{"compound": "amorphous HfO2 with 6.7 OH per nm²", "system": "surface Hf atom (bonded to 7 O, and to F of the adsorbate; 1.6 Å below the adsorbate-free surface's top heavy atom) beside intact adsorbed SiF2, coverage 0.84 per nm²", "method": "r2SCAN ΔSCF on r2SCAN+rVV10 geometries", "remark": "its lab check passed, but had no case like this; one small patch, and a learned potential made the glass; its calibration, in a metal, may not carry over; less sure for a transition metal in a compound", "Hf 4f7/2 BE (vs. E_vac of the adsorbate-free surface, one-point calibration to experiment) [eV]": 21.52}